Simulation summary

Task: estimate the HSE06 on r²SCAN geometries result for substitutional Al on the Si site at the Si-core vacancy-type Frank partial in silicon carbide [P63mc] (4H polytype, Burgers vector 1/4[0001], line along ⟨11-20⟩, fault plane (0001), lowest core structure found, one defect per 12.3 Å of line) (remark: the same calculation in r2SCAN missed its lab check in Si; the clean core has a lower form, which was corrected for).
Answer: binding energy to the dislocation (positive = attractive) for a mid-gap Fermi level, charge state 0 at the core and -1 in the bulk 0.79 eV and segregation energy to the dislocation for charge state -1, sign chosen so that positive means attraction 0.68 eV